Computed values

Compound  Symmetry  Method  Remark  Harmonic average of the effective mass of holes over crystal directions [m₀]
W3TeO12  No. 25  r2SCAN  doubtful  1.610